Simulation summary

Formula, Symmetry, Functional, Result
Ba2Ir2In3Sn, Cm, DFT-r2SCAN, shear modulus 28.9 GPa; Young's modulus 73.7 GPa; Poisson ratio 0.28; density 8.80 g/cm³; hydrostatic bulk modulus 49.5 GPa; universal anisotropy index 1.0
Sc4Rh3Ir, I4/mmm, DFT-r2SCAN, bulk modulus 158 GPa
trigonal Nb2O8PaRb, P-3m1, DFT-r2SCAN, energy of formation -3.02 eV per atom
monoclinic In2Pd4Zn3, C2/m, DFT-r2SCAN, absorption of a small sphere in water (400 to 700 nm) 26 μm²/μm³; absorption of a small sphere in water (700 to 1350 nm) 3.9 μm²/μm³
orthorhombic CoGeNb, Pnma, DFT-r2SCAN, computed band gap 0.00 eV
In4Te3Se, P2/c, r²SCAN+rVV10, plasma frequency 5.68 eV; rms Fermi velocity 8.93 ×10⁵ m/s; resistivity times mean free path 14.3 ×10⁻¹⁶ Ω m²; lowest plasma frequency 5.50 eV; highest plasma frequency 5.95 eV; resistivity times mean free path along best axis 13.0 ×10⁻¹⁶ Ω m²
hexagonal Nb3NiSe6, P6322, DFT-r2SCAN, resistivity times mean free path along worst axis 267 ×10⁻¹⁶ Ω m²
cubic AlFeNiV, F-43m, DFT-r2SCAN, states at the Fermi level per eV per atom of its element (V 3d) 0.41; states at the Fermi level per eV per atom of its element (Fe 3d) 0.15; states at the Fermi level per eV per atom of its element (Ni 3d) 0.12; states at the Fermi level per eV per atom of its element (Al 3p) 0.056